With PET-OMAD-S (machine-learned potential), we obtain for stannite copper cadmium germanium sulfide a bulk modulus of 77 GPa.

Calculations on NaLi5TePo2 [Imm2] with PET-MAD-S 1.6 (machine-learned potential) yield a bulk modulus of 24 GPa.

Calculations on Sc4SiGe3 [Cm, No. 8] with DFT (PBEsol) yield a bulk modulus of 101 GPa.

With LC-ωPBE, we obtain for Cd4ZnSe5 [I-4m2, No. 119] a bulk modulus of 64 GPa.

Calculations on AgAuTe2 [P3m1, No. 156] with DFT (PBEsol) yield a bulk modulus of 56 GPa.

With PET-MAD-S 1.6 (machine-learned potential), we obtain for Ti6SiSn2 [P-62m, No. 189] a bulk modulus of 110 GPa.

Calculations on NaKPdH2 [I4mm, No. 107] with DFT (PBEsol) yield a bulk modulus of 19 GPa.

Calculations on InGa5As3Sb3 [P3m1, No. 156] with N12 yield a bulk modulus of 55 GPa.